First-principles data

WMoPtAl9 (P312), Sn substituting for Al (site 4 of 4), 1 in 27; BEEF-vdW; substitutional energy 1.24 eV
(100)-oriented CaScAuTe3 surface (P21/m, no. 11), 7.8 Å film; DFT-PBEsol; surface energy σ 0.65 J m-2
Ca2Ru2O7 (Fd-3m), Re substituting for Ru, 1 in 8; DFT (r2SCAN); spin polarization near the Fermi level -9.69 %
fluorite-type cobalt disilicide (Fm-3m, no. 225), point defect Sn_Co, 1 in 8; HSE03; mean density of states in a window of roughly ±0.4 eV centred on EF 0.175 states/eV per atom